vdW-DF-cx gives trigonal WIr<sub>2</sub>Si<sub>2</sub> [P-3m1, no. 164] a formation energy of -0.18 eV per atom. r2SCAN predicts that Sc2Co [I4/mcm] (on the lattice of Nb2Co) has a lowest optical phonon at the zone centre (negative if imaginary) of 44.10 cm⁻¹. DD-PBE0 gives cubic ZrAuGa [F-43m, no. 216] a calculated band gap of 0.82 eV. PET-OMAD-S (machine-learned potential) predicts that orthorhombic K<sub>4</sub>NaLi<sub>3</sub>S<sub>2</sub>Se<sub>2</sub> [Fmm2, no. 42] has a formation energy of -1.19 eV per atom.